Simulation summary

* ScSbTe3 [C2/c], temperature: 600, bands: hse06, carriers: holes, doping: 19: r2SCAN's bands fitted to HSE06's (with spin-orbit coupling) input bandgap (HSE06+SOC) 0.84 eV
* InGaTe2 [R3m], temperature: 600, bands: hse06, carriers: electrons, doping: 19: r2SCAN's bands fitted to HSE06's (with spin-orbit coupling) input bandgap (HSE06+SOC) 0.65 eV
* W7MoTe16 [P-6m2], temperature: 900, bands: hse06, carriers: electrons, doping: 19: r2SCAN's bands fitted to HSE06's (with spin-orbit coupling) input bandgap (HSE06+SOC) 1.07 eV
* galena (PbS) [Fm-3m], temperature: 300, bands: hse06, carriers: holes, doping: 19: r2SCAN's bands fitted to HSE06's (with spin-orbit coupling) input bandgap (HSE06+SOC) 0.32 eV
* Se11S [P2], temperature: 600, bands: hse06, carriers: holes, doping: 19: r2SCAN's bands fitted to HSE06's (with spin-orbit coupling) input bandgap (HSE06+SOC) 1.64 eV
* CdZnSb4 [F222], temperature: 600, bands: hse06, carriers: electrons, doping: 19: r2SCAN's bands fitted to HSE06's (with spin-orbit coupling) input bandgap (HSE06+SOC) 0.28 eV
* monoclinic GaTe [C2/m]: r2SCAN's bands fitted to HSE06's (with spin-orbit coupling) input bandgap (HSE06+SOC) 1.61 eV
* CaPb4Se5 [I4/mmm], temperature: 600, bands: hse06, carriers: holes, doping: 19: r2SCAN's bands fitted to HSE06's (with spin-orbit coupling) input bandgap (HSE06+SOC) 0.50 eV